First-principles data

Ru(0001) in contact with GeO2(110) (rutile structure); r2SCAN+rVV10 (remark: this method failed a lab check: a work of adhesion's change between two substrates); work of separation 1.69 J/m²; work of adhesion (at most twice the metal's surface energy) 1.69 J/m²; contact angle 119 degrees
cubic NaBr(110)/rhombohedral RbYS2(10-14) stack, coincidence cell 2; r2SCAN+rVV10; work of separation 0.430 J/m²; shortest distance across 2.70 Å; interface dipole -0.0800 eV
NbO-type WN; DFT (r2SCAN); net magnetic moment 0.00 μB per atom
cubic SrSe(100)/tetragonal Ca4P2O(001) stack; r2SCAN+rVV10; work of separation 1.27 J/m²; shortest distance across 2.84 Å; interface dipole 0.135 eV
rhombohedral Ni3C(10-14)/cubic Li3Sb(110) stack; r2SCAN+rVV10 with HSE06 band edges (remark: this method failed a lab check: a barrier's change between two metals on one substrate); electron barrier 0.584 eV; hole barrier 0.445 eV
Fm-3m NaCl(110) on P-3m1 SnS2(0001); r2SCAN+rVV10 with HSE06 band edges; valence offset (film less substrate) -0.321 eV; conduction offset (film less substrate) 4.08 eV
cubic Au(100)/tetragonal Ba2SnO4(001) stack; r2SCAN+rVV10 (remark: this method failed a lab check: work of separation); work of separation 0.750 J/m²
P-3m1 ZrTe2(0001) on I4/mmm SnF4(001); r2SCAN+rVV10; shortest distance across 3.00 Å; interface dipole -1.99 eV
Fm-3m NaBr(100) on P212121 BaGeO3(001); r2SCAN+rVV10 with HSE06 band edges; valence offset (film less substrate) 0.553 eV; conduction offset (film less substrate) 0.385 eV
ZnO/Cd0.0625Zn0.9375O interface, coherently strained to (0001)-oriented ZnO; HSE06+SOC (remark: this method failed a lab check: barrier for holes); hole barrier from the first layer into the second -0.0395 eV
cubic ScPt3(100)/cubic CaS(100) stack; r2SCAN+rVV10 with HSE06 band edges (remark: this method failed a lab check: a barrier's change between two metals on one substrate); electron barrier 1.36 eV; hole barrier 2.04 eV
tetragonal BaSrTi2O6(100) [perovskite (110)]/cubic SiGe(110) stack; r2SCAN+rVV10; work of separation 1.44 J/m²; shortest distance across 1.68 Å; interface dipole -1.29 eV
(111) rock-salt HgO surface (space group No. 225); r2SCAN+rVV10; work function 5.89 eV
cubic TbHg(110)/cubic MgO(100) stack, coincidence cell 2; r2SCAN+rVV10 with HSE06 band edges (remark: this method failed a lab check: a barrier's change between two metals on one substrate; 4f levels left out); electron barrier 1.95 eV; hole barrier 4.75 eV
hexagonal AlN(11-20)/tetragonal Ga2AsP(100) [zincblende (110)] stack; r2SCAN+rVV10; work of separation 1.16 J/m²; shortest distance across 1.85 Å; interface dipole -0.620 eV
orthorhombic V2C(110)/cubic SrS(100) stack; r2SCAN+rVV10 with HSE06 band edges (remark: this method failed a lab check: a barrier's change between two metals on one substrate); electron barrier 0.605 eV; hole barrier 2.81 eV
P6/mmm LaCu2(10-10) on Pnma La2TiO5(001); r2SCAN+rVV10; shortest distance across 2.32 Å; interface dipole 1.19 eV
LuYO3 (space group No. 194); DFT (r2SCAN); shear modulus 67 GPa; Young's modulus 176 GPa
Fm-3m Li2S(111) on Fm-3m ThO2(111); r2SCAN+rVV10; work of separation 1.39 J/m²; shortest distance across 1.84 Å; interface dipole -0.793 eV
P63mc CdS(10-10) on Fm-3m MgO(100); r2SCAN+rVV10; work of separation 0.425 J/m²; shortest distance across 2.36 Å; interface dipole 1.09 eV
Mn2Fe3Ge (space group No. 194); DFT (r2SCAN); density 7.32 g/cm³; energy above competing phases 77 meV/atom; cohesive energy 4.08 eV/atom; states at Fermi level 0.51 per eV per atom
GeSi2O6 (space group No. 5); hybrid DFT (HSE06); calculated least direct gap 6.98 eV
Gd4Cu2O (space group I4/mmm); DFT (r2SCAN); calculated band gap 0.00 eV
Pbam Bi2Al4O9(001) on P4mm BaTiO3(100), fit 4; r2SCAN+rVV10 with HSE06 band edges; valence offset (film less substrate) 0.333 eV; conduction offset (film less substrate) 0.908 eV
tetragonal SiS2 (space group No. 122); DFT (r2SCAN); calculated band gap 3.53 eV
cubic Pt(100)/orthorhombic SiB3(100) stack; r2SCAN+rVV10; shortest distance across 2.11 Å; interface dipole 0.515 eV
F-43m BP(110) on Fd-3m C(111), fit 4; r2SCAN+rVV10; shortest distance across 1.61 Å
cubic Na2O(111)/trigonal Pr2O3(0001) stack; r2SCAN+rVV10; work of separation 0.924 J/m²; shortest distance across 2.69 Å; interface dipole -2.14 eV
cubic Pt(111)/cubic Li2Te(111) stack; r2SCAN+rVV10; shortest distance across 2.40 Å; interface dipole 2.92 eV
hexagonal AuSn(10-10)/cubic KCl(100) stack, coincidence cell 2; r2SCAN+rVV10; shortest distance across 2.96 Å; interface dipole 1.03 eV
P63/mmc Ti(0001) on Pna21 MgGeN2(100); r2SCAN+rVV10; shortest distance across 1.91 Å; interface dipole 1.25 eV
Hf3In (space group No. 221); DFT (r2SCAN); net magnetic moment 0.00 μB per atom